Computed values

r2SCAN meta-GGA gives LaH₃ (Fm3̄m, No. 225) a closest H–H contact distance of 2.41 Å and a nearest-neighbour La–H distance of 2.41 Å.

r2SCAN+U predicts that BaCr(PO4)2 (C2/m) has a nearest-neighbour P–O distance of 1.51 Å, a nearest-neighbour Cr–O distance of 1.84 Å and a nearest-neighbour Ba–O distance of 2.77 Å.

r2SCAN meta-GGA predicts that BaZnTe₂O₇ (Ama2, No. 40) has a nearest-neighbour Te–O distance of 1.86 Å, a nearest-neighbour Zn–O distance of 2.01 Å and a nearest-neighbour Ba–O distance of 2.80 Å.

r2SCAN meta-GGA gives LiSr₄B₃N₆ (Im3̄m, No. 229) a nearest-neighbour B–N distance of 1.34 Å, a nearest-neighbour Li–N distance of 2.38 Å and a nearest-neighbour Sr–N distance of 2.68 Å.

r2SCAN+U predicts that Sr₂CrMoO₆ (C2/m, No. 12) has a nearest-neighbour Mo–O distance of 1.90 Å, a nearest-neighbour Cr–O distance of 1.96 Å and a nearest-neighbour Sr–O distance of 2.62 Å.

r2SCAN meta-GGA predicts that hexagonal Gd₂O₂S has a nearest-neighbour Gd–O distance of 2.30 Å and a nearest-neighbour Gd–S distance of 2.91 Å.

r2SCAN+U predicts that Ca₃CoRhO₆ (P1̄, No. 2) has a nearest-neighbour Rh–O distance of 1.97 Å, a nearest-neighbour Co–O distance of 2.06 Å and a nearest-neighbour Ca–O distance of 2.31 Å.

r2SCAN meta-GGA predicts that Eu2MgSi2O7 (P-421m) has a nearest-neighbour Si–O distance of 1.61 Å, a nearest-neighbour Mg–O distance of 1.94 Å and a nearest-neighbour Eu–O distance of 2.55 Å.

r2SCAN meta-GGA predicts that Bi₃O₃S (R3̄, No. 148) has a nearest-neighbour Bi–O distance of 2.20 Å and a nearest-neighbour Bi–S distance of 2.88 Å.

r2SCAN meta-GGA gives SrAu2(SO4)4 (Fddd) a nearest-neighbour S–O distance of 1.44 Å, a nearest-neighbour Au–O distance of 2.00 Å and a nearest-neighbour Sr–O distance of 2.49 Å.

r2SCAN+U+rVV10 predicts that CrI₂ (C2/m, No. 12) has a nearest-neighbour Cr–I distance of 2.76 Å.

r2SCAN meta-GGA gives Ag₄TeO₅ (C2/c, No. 15) a nearest-neighbour Te–O distance of 1.90 Å and a nearest-neighbour Ag–O distance of 2.17 Å.

r2SCAN+U gives CsVMo₂O₈ (P3̄m1, No. 164) a nearest-neighbour Mo–O distance of 1.72 Å, a nearest-neighbour V–O distance of 1.98 Å and a nearest-neighbour Cs–O distance of 3.28 Å.